{"formula": "gaseous Nb(O)Me", "case": "name: methyloxoniobium", "xc": "binary-encounter-Bethe (BEB) theory on G0W0 levels//ωB97X-D3(BJ)", "remark": "not checked against measurements", "total electron-impact ionization cross section at 50 eV [Å²]": 10.6, "total electron-impact ionization cross section at 70 eV [Å²]": 11.0, "total electron-impact ionization cross section at 100 eV [Å²]": 10.7, "total electron-impact ionization cross section at 200 eV [Å²]": 8.44, "total electron-impact ionization cross section at 500 eV [Å²]": 4.97, "total electron-impact ionization cross section at 1000 eV [Å²]": 3.02}
{"formula": "isolated Fe atom on bare Ge(100) with tilted surface dimers in p(2×2) order", "case": "including any reaction with the surface", "xc": "rev-vdW-DF2", "remark": "the same calculation in r2SCAN+rVV10 missed its lab check; may include a change of the surface itself; an atom lies within the surface; it reacts with the surface, and a lower structure may well be missing", "Eb = E_slab + E_atom − E_slab+atom [eV]": 4.31}